First-principles data

compound & space group & case & theory & remark & ¹⁷O isotropic hyperfine coupling constant [MHz] & axial component of the ¹⁷O hyperfine tensor, (A∥ − A_iso)/2 [MHz] \\
\hline
monoclinic HfO2 & P21/c & Si on Hf's site next to Sn on Hf's site, charge +1, spin 1/2, about C1 symmetry, nucleus: O with 1 O at 2.14 Å and 3 Hf at 2.14 to 2.18 Å, with the most spin & r2SCAN on HSE06 geometries & in a test radical the isotropic part was over 25% off the all-electron value & -105 & -92.0 \\